Computed values

r2SCAN predicts that the discandium carbide (10-10) surface in P-3m1 (8.5 Å slab) (remark: doubtful: the cells may differ in a second way, such as a distortion that only some of them made, so their differences needn't come from the stated change) has a surface energy γ of 1.64 J m-2.
vdW-DF3-opt1 predicts that the Pd4Te (110) surface in P-42_1c (15.2 Å slab) has a DOS within ~0.2 eV of EF of 0.792 states/eV per atom.
LDA predicts that a N dopant on a C site (NC) in RbC2O2 in P-1 (1 of 12 replaced) (remark: doubtful: it includes the strain energy of another functional's geometry) has a substitutional energy of 0.95 eV.
PBEsol gives the KAu3Sn3 (100) surface in Pmmn (9.3 Å slab) a surface energy γ of 0.56 J m-2.
PBEsol predicts that neutral Ca on the Mg site (CaMg) in BaCaMgTe3 in Cmcm (36-atom supercell, referenced to the pure elements) has a formation enthalpy of -0.59 eV.
PET-MAD-S 1.6 (machine-learned potential) gives Sc4C2SbTe in P-6m2 a lowest optical-branch frequency at the BZ center (negative for an imaginary mode) of 63.62 cm^-1.
r²SCAN+rVV10 gives Sr2CuCrO3S in P4/nmm a highest spin magnetic moment among all atomic sites of 2.432 μB.
PBEsol gives a neutral Si vacancy (VSi) (site 6 of 7) in GeSi15 in R3 (cell size N_atoms = 32) (remark: doubtful: the cell isn't fully relaxed) a DOS within ~0.4 eV of EF of 0.191 states/eV per atom.
PBE0-1/3 gives a Te dopant on a Ca site (TeCa) in α-calcium difluoride (1 of 8 replaced) (remark: doubtful) a computed largest Eg near the Fermi energy of 4.122 eV. Measurements on undoped CaF2 (Fm-3m) find a band gap of 12.5 eV.
r2SCAN predicts that an In dopant on a Ga site (InGa) (4-fold site) in Ca2Ag4ZnGa3 in C222 (1 of 9 replaced) has a lattice parameter a of 6.075 angstrom, a cell length b of 6.085 angstrom, a c of 11.21 angstrom, a mean dopant-site bond length (CN = 4) of 2.757 angstrom and a relative change in mean atomic volume of 1.347 %.
r2SCAN gives a neutral Sc vacancy (VSc) (site 2 of 2) in YSc4In3N8 in P2/m (cell size N_atoms = 32) a mean outward NN displacement Δr around the defect of 0.170 angstrom and a largest displacement of a host atom of 0.224 angstrom.
r2SCAN predicts that the (010) surface of In2PAs in Pmc21 (7.3 Å film) has a conduction band minimum below the vacuum level of 3.91 eV.
MACE-MPA-0 (machine-learned potential) predicts that Cd6S2Se3Te in P31m has a lowest optical-branch frequency at the BZ center (negative for an imaginary mode) of 36.24 cm^-1.
vdW-DF2 gives a (110) film of AgIn5 (about 9 Å thick, with Zn for the outermost In) an E_vac − EF of 3.78 eV.
r2SCAN predicts that the cupric molybdate-III (010) surface in P-1 (14.5 Å slab) (remark: not the ground state; doubtful: two programs disagree under PBEsol) has a magnetization M of 0.17 Bohr magnetons per atom.
r2SCAN predicts that a Sb dopant on a Te site (SbTe) (site 3 of 4) in Cd3Hg3S2Te4 in Pm (1 of 8 replaced) has a lattice parameter a of 7.664 angstrom, a cell length b of 4.497 angstrom, a c of 11.11 angstrom, a mean dopant-site bond length (CN = 4) of 2.751 angstrom and a relative change in mean atomic volume of -0.554 %.